Calculated properties

| crystal | symmetry | system | theory | remark | result |
|---|---|---|---|---|---|
| LaBiO2Te | Cmcm | - | r²SCAN | with spin-orbit coupling | E_compound − E_competing phases 76 meV per atom |
| SrTeO3 | C2/m | - | HSE | - | computed VBM–CBM gap 4.1 eV |
| Co4PtGa5 | R-3m | - | Meep, on r2SCAN | - | photomask dense-line image contrast 95.3 %; two-pitch best-focus delta of the mask 5.9 nm |
| Ti5V2O13 | P-1 | - | r2SCAN+U | - | net magnetic moment μ 0.0 μB per atom |
| CaZn10In | I41/amd | (110) surface | r²SCAN | - | surface energy 0.8 J m-2 |
| RaSc2O4 | Pnma | - | r2SCAN with independent particles and HSE06's gap | - | constringence 37.4 |
| AgZn3 | P63/mmc | - | r²SCAN | - | B0 103 GPa |
| Mg2SeS | I-42d | temperature: 300 | HSE | - | phonon thermal conductivity along c at 300 K from Boltzmann transport calculations with the HSE06 hybrid functional 13.63 W/mK |